crystal  symmetry  method  Mg quadrupolar coupling magnitude [MHz]  highest pure quadrupole resonance frequency of magnesium [MHz]  EFG tensor eigenvalue Vzz for F [×10²¹ V/m²]  asymmetry parameter of the electric field gradient at F
orthorhombic BaMgH3F  #63  DFT-r2SCAN  8.92  2.63  3.47  0.44